Calculated properties

Q: What does r2SCAN on HSE06 geometries give for the Al<sub>Y</sub>-N<sub>O</sub> associate in cubic Y<sub>2</sub>O<sub>3</sub> (charge +2, spin 1/2, on the Y site with 6 O at a mean 2.28 Å, about C1 symmetry, nucleus: Y with 6 O at 2.19 to 2.44 Å, 3.35 Å from the atom with the most spin) (remark: the isotropic part lacks core polarization)?
A: The isotropic ⁸⁹Y hyperfine coupling a is -6.96 MHz and the axial ⁸⁹Y hyperfine coupling b (A∥ = a + 2b) is -0.95 MHz.

Q: What does DD-PBE0 on HSE06 geometries give for the Y<sub>Al</sub>-Zr<sub>Al</sub> associate in α-Al<sub>2</sub>O<sub>3</sub> (charge -1, spin 1, about C1 symmetry, nucleus: Y with 6 O at 2.10 to 2.30 Å, part of the defect, 2.7 Å from the atom with the most spin) (remark: hardly checked against measurements for such a metal; the orbital term is left out, and may be large; the isotropic part lacks core polarization)?
A: The isotropic ⁸⁹Y hyperfine coupling a is -10.9 MHz and the axial ⁸⁹Y hyperfine coupling b (A∥ = a + 2b) is -2.93 MHz.